r2SCAN run on orthorhombic ZnLa2 (space group No. 62) finished: La–Zn nearest-neighbor distance = 3.12 Å
r2SCAN run on tetragonal ZnMgBaGe2 (space group No. 119) finished: minimum Ge–Ge interatomic distance = 2.61 Å, Mg–Ge nearest-neighbor distance = 2.71 Å, Zn–Ge nearest-neighbor distance = 2.71 Å, Ba–Ge nearest-neighbor distance = 3.49 Å
r2SCAN run on rhombohedral ZnCuNiCa (space group No. 160) finished: Ni–Zn nearest-neighbor distance = 2.40 Å, Cu–Zn nearest-neighbor distance = 2.43 Å, Ca–Ni nearest-neighbor distance = 2.77 Å
r2SCAN run on cubic Sn4Ir4Ba3 (space group No. 217) finished: Ir–Sn nearest-neighbor distance = 2.64 Å, Ba–Sn nearest-neighbor distance = 3.39 Å
r2SCAN run on tetragonal Zn4Ag4Mg3 (space group No. 139) finished: Ag–Zn nearest-neighbor distance = 2.70 Å, minimum Zn–Zn interatomic distance = 2.70 Å, Mg–Zn nearest-neighbor distance = 2.83 Å, Mg–Ag nearest-neighbor distance = 2.84 Å
r2SCAN run on monoclinic SrZrP2O8 (space group No. 12) finished: P–O nearest-neighbor distance = 1.50 Å, Zr–O nearest-neighbor distance = 2.03 Å, Sr–O nearest-neighbor distance = 2.59 Å
r2SCAN run on orthorhombic Zr2LaSi4 (space group No. 71) finished: minimum Si–Si interatomic distance = 2.42 Å, Zr–Si nearest-neighbor distance = 2.69 Å, La–Si nearest-neighbor distance = 3.07 Å
r2SCAN run on MnCo2Zn (space group Imm2) finished: minimum Co–Co interatomic distance = 2.37 Å, Co–Zn nearest-neighbor distance = 2.50 Å, Mn–Co nearest-neighbor distance = 2.52 Å
r2SCAN run on monoclinic SnGaCa4 (space group No. 15) finished: Ca–Ga nearest-neighbor distance = 3.06 Å, Ca–Sn nearest-neighbor distance = 3.26 Å
r2SCAN run on tetragonal GaAg3La4 (space group No. 123) finished: La–Ga nearest-neighbor distance = 3.25 Å, La–Ag nearest-neighbor distance = 3.27 Å
r2SCAN run on ScMg5Ag4 (space group P4/mmm) finished: Mg–Ag nearest-neighbor distance = 2.85 Å, Sc–Mg nearest-neighbor distance = 3.23 Å
r2SCAN run on monoclinic Zn3Ag8La3 (space group No. 12) finished: Ag–Zn nearest-neighbor distance = 2.61 Å, La–Ag nearest-neighbor distance = 3.17 Å
r2SCAN+U run on monoclinic NiCa2SbO6 (space group No. 11) finished: Sb–O nearest-neighbor distance = 1.95 Å, Ni–O nearest-neighbor distance = 1.97 Å, Ca–O nearest-neighbor distance = 2.30 Å
r2SCAN+U+rVV10 run on trigonal VPbTlBr6 (space group No. 149) finished: V–Br nearest-neighbor distance = 2.56 Å, Pb–Br nearest-neighbor distance = 3.00 Å, Tl–Br nearest-neighbor distance = 3.25 Å
r2SCAN+rVV10 run on monoclinic Tm2Rb3SbTe6 (space group No. 12) finished: Tm–Te nearest-neighbor distance = 3.06 Å, Sb–Te nearest-neighbor distance = 3.08 Å, Rb–Te nearest-neighbor distance = 3.60 Å
r2SCAN run on tetragonal PtRh9Ru2 (space group No. 123) finished: Ru–Rh nearest-neighbor distance = 2.63 Å, minimum Rh–Rh interatomic distance = 2.67 Å, Rh–Pt nearest-neighbor distance = 2.69 Å
r2SCAN+rVV10 run on monoclinic La6SbAs5 (space group No. 12) finished: La–As nearest-neighbor distance = 3.04 Å, La–Sb nearest-neighbor distance = 3.19 Å
r2SCAN+U run on Tl3Cu2MgF9 (space group Pmm2) finished: Cu–F nearest-neighbor distance = 1.95 Å, Mg–F nearest-neighbor distance = 2.01 Å, Tl–F nearest-neighbor distance = 2.80 Å
r2SCAN+rVV10 run on monoclinic La6Ge3I5 (space group No. 12) finished: La–Ge nearest-neighbor distance = 2.97 Å, La–I nearest-neighbor distance = 3.21 Å
r2SCAN run on trigonal TcAgLiF6 (space group No. 163) finished: Tc–F nearest-neighbor distance = 1.95 Å, Li–F nearest-neighbor distance = 2.03 Å, Ag–F nearest-neighbor distance = 2.44 Å
r2SCAN+rVV10 run on CaBiInCl6 (space group P-31c) finished: Bi–Cl nearest-neighbor distance = 2.72 Å, Ca–Cl nearest-neighbor distance = 2.73 Å, In–Cl nearest-neighbor distance = 3.13 Å
r2SCAN run on orthorhombic VSc2C3 (space group No. 55) finished: minimum C–C interatomic distance = 1.51 Å, V–C nearest-neighbor distance = 2.01 Å, Sc–C nearest-neighbor distance = 2.24 Å
r2SCAN+rVV10 run on Cs3NaNp2Se6 (space group C2/m) finished: Np–Se nearest-neighbor distance = 2.84 Å, Na–Se nearest-neighbor distance = 3.04 Å, Cs–Se nearest-neighbor distance = 3.49 Å
r2SCAN run on orthorhombic Rh4Y3Ge4 (space group No. 71) finished: Rh–Ge nearest-neighbor distance = 2.52 Å, Y–Ge nearest-neighbor distance = 2.93 Å